Calculated properties

According to LAK on r2SCAN geometries, an O atom (neighbours In at 2.10 Å (which has 4 O), In at 2.11 Å (6 O), In at 2.15 Å (5 O); 3.28 Å from the defect) at an O vacancy (charge +1; the missing O was bonded to 1 In and 2 Zn; nearest metals Zn at 1.7 Å, In at 2.2 Å, Zn at 2.3 Å, Zn at 3.7 Å and In at 4.0 Å) in amorphous InGaZnO4 of low density (5.24 g/cm³) (remark: a learned potential made the glass; this form is never the stable one in HSE06) has a N_s↑ − N_s↓ in the atom's PAW sphere of 0.008 electrons and an on-site p spin magnetisation within the PAW radius of 0.087 electrons.